Calculated properties

According to r²SCAN+DMFT at 600 K with a fixed double counting, paramagnetic, from the conductivity under 0.5 eV, intermetallic TaFeIr2Al2 in P-3m1 (double counting: fixed, kelvin: 600, wavelength: 633) has a DMFT plasma frequency from the optical conductivity below 0.5 eV of 2.86 eV.